DFT results

wurtzite MgO (11-20), 8.3 Å thick film by rigid-ion Morse (force field) → specific surface energy 1.28 J m-2 [measured: MgO (Fm-3m): mean surface energy 1 J/m² (298 K, in vacuum or inert gas)]
columbite TiO2 (100), 6.9 Å thick film by PBE → specific surface energy 1.06 J m-2 [measured: TiO2 (rutile, P42/mnm): mean surface energy 2.2 J/m² (anhydrous surface)]
Be1 Se5 Zn4 (I-4m2, no. 119) by PBE → unit-cell edge length a 3.966 Å, length of lattice vector c 28.33 Å, D_calc 4.959 g/cm³, mean nearest-neighbour distance 2.421 Å, minimum nearest-neighbour distance 2.313 Å
Mo1 Pt1 Se3 Te1 (P3m1, no. 156), Bi_Te center, 1 out of 4 by r²SCAN+rVV10 → electronic density of states near the Fermi level (within about 0.4 eV) 0.484 states/eV per atom
tetragonal YOF (100), 5.7 Å thick film by r²SCAN → mean nearest-neighbour distance 2.238 Å, geometric slab thickness excluding atomic radii 3.885 Å, minimum nearest-neighbour distance 2.147 Å
Cr1 Mn1 P2 S6 (C2, no. 5) by rev-vdW-DF2 → unit-cell edge length a 5.897 Å, lattice constant b 10.22 Å, length of lattice vector c 6.560 Å, D_calc 3.178 g/cm³, mean nearest-neighbour distance 2.151 Å, ∠(a, c) of the conventional cell 107.2 deg
Pb1 S2 Sn1 (P21/m, no. 11), 2D sheet, 3 ML by rev-vdW-DF2 (remark: doubtful) → valence band maximum below the vacuum level 4.77 eV
NaCl-type AgCl (110), 9.6 Å thick film by PBE+D3 → calculated band gap 0.91 eV [measured: bulk AgCl (Fm-3m): band gap 3.2 eV (indirect)]
N1 Zr1 (P63/mmc, no. 194), Hf_Zr center, doped with 12.5% hafnium by PBE → electronic density of states near the Fermi level (within about 0.4 eV) 0.265 states/eV per atom
tetragonal WO3 (P4/ncc, no. 130) by PBE0 → calculated widest band gap in the vicinity of the Fermi level 2.977 eV, calculated energy gap between occupied and unoccupied states 2.977 eV [measured: WO3 (monoclinic, P21/c): band gap 2.8 eV]
tetragonal YC2 (I4/mmm, no. 139) by r²SCAN → heat of formation -0.45 eV atom⁻¹ [measured: formation enthalpy -26 kcal/mol, or -0.376 eV/atom (298.15 K)]
orthorhombic BaTiO3, v_Ti^{×} center, 30-atom supercell by r²SCANh (remark: doubtful: the moment doesn't fit the electron count, so bands are partly filled on this k-mesh) → calculated widest band gap in the vicinity of the Fermi level 2.739 eV, calculated energy gap between occupied and unoccupied states 0.000 eV, total magnetization of the cell 1.5 μ_B, highest spin magnetic moment among all atomic sites 0.442 μ_B [measured: undoped BaTiO3 (tetragonal perovskite): band gap 3.2 eV (approximate value)]
Ag1 As1 K2 (Cmcm, no. 63) by PW91 → calculated band gap 1.12 eV
Mo1 Nb1 W1 (010) (Fmm2, no. 42), 4.5 Å thick film by LDA → work function 4.77 eV
Ge2 O8 Si1 Sn1 (Imm2, no. 44), Al_Ge center (site 1 of 2), 1 out of 6 by PET-OMat-S (machine-learned potential) → substitution energy -2.27 eV
Nb1 P2 Ta1 (Cm, no. 8) by LDA → calculated energy gap between occupied and unoccupied states 0.000 eV